Computed values

Pb3ZrTi2O9 in P4mm, Bi substituting for Pb (site 3 of 3), 1 in 6 by PBE (remark: doubtful) → net spin moment of the cell 0.156 μB, largest spin moment on one atom 0.067 μB
HfZrGeSnO8 in I-4, neutral H interstitial, 24-atom cell by PBEsol → net spin moment of the cell 1 μB, largest spin moment on one atom 0.476 μB
aluminum nitride (AlN), neutral N vacancy, 36-atom supercell at +1% (0001) epitaxial strain by r2SCAN+D3(BJ) → net spin moment of the cell 1 μB, largest spin moment on one atom 0.027 μB
CsNbWO<sub>6</sub> in Imma, neutral Cs vacancy, supercell of 36 atoms by PBEsol → net spin moment of the cell 0.995 μB, largest spin moment on one atom 0.131 μB
YInO3 in R32, P substituting for O (site 1 of 2), 1 in 18 by r²SCAN → net spin moment of the cell 1 μB, largest spin moment on one atom 0.479 μB
BiSb<sub>3</sub>S<sub>3</sub>Te<sub>3</sub>, Sn atom occupying a Sb lattice site (site 2 of 3) in a sheet, substituted fraction x = 1/6 by LDA (remark: doubtful) → net spin moment of the cell 0.000 μB, largest spin moment on one atom 0.000 μB
HfZr<sub>2</sub>TiO<sub>8</sub> in P2, As atom occupying an O lattice site (site 4 of 4), 12.5% As doping by PBEsol (remark: doubtful) → net spin moment of the cell 0.200 μB, largest spin moment on one atom 0.052 μB
In<sub>2</sub>Ga<sub>2</sub>Se<sub>3</sub>Te in P3m1, Hg atom occupying an In lattice site (site 1 of 2), substituted fraction x = 1/8 by rSCAN (remark: doubtful: the moment doesn't fit the electron count, so bands are partly filled on this k-mesh) → net spin moment of the cell 0.555 μB, largest spin moment on one atom 0.022 μB
ordered Ge<sub>0.0625</sub>Si<sub>0.9375</sub> in Amm2, In atom occupying a Si lattice site (site 4 of 8), substituted fraction x = 1/30 by HSE06 (remark: doubtful) → net spin moment of the cell 0.000 μB, largest spin moment on one atom 0.000 μB
tin disulfide (SnS<sub>2</sub>) in Fd-3m, Al atom occupying a Sn lattice site, 12.5% Al doping by PBE (remark: doubtful: the moment doesn't fit the electron count, so bands are partly filled on this k-mesh) → net spin moment of the cell 0.552 μB, largest spin moment on one atom 0.039 μB
GeSi3 in P3m1, neutral Si vacancy (site 7 of 9), 48-atom cell by PBE (remark: doubtful) → net spin moment of the cell 0.105 μB, largest spin moment on one atom 0.021 μB
monoclinic HfO2 in P21/c, N substituting for O (4-fold site), 12.5% N by LDA → net spin moment of the cell 1 μB, largest spin moment on one atom 0.578 μB